## PdIn (R-3m)
PET-OMAD-S (machine-learned potential) results
bulk modulus: 126 GPa

## tetragonal CrPt₅ (P4/mmm)
MACE-MPA-0 (machine-learned potential) results
bulk modulus: 233 GPa

## rhombohedral Ti₂NSb (R3m)
GGA-PBEsol results
bulk modulus: 158 GPa

## rhombohedral V₂MoN₃ (R32)
r²SCAN results
bulk modulus: 362 GPa

## monoclinic ZrReSn₂S₈ (C2/m)
GGA-PBEsol results
bulk modulus: 34 GPa

## RbNa2BN2 (I4/mmm)
GGA-PBEsol results
bulk modulus: 45 GPa

## tetragonal MgCuP (P4/nmm)
GGA-PBEsol results
bulk modulus: 101 GPa

## hexagonal Y₃ZnAl₃Si₂ (P6̄2m)
GGA-PBEsol results
bulk modulus: 90 GPa